Computed values

Formula, Space group, Method, Total magnetic moment per atom [μ_B/atom]
Sc3ZrTc8, P3m1, DFT (r2SCAN), 0.00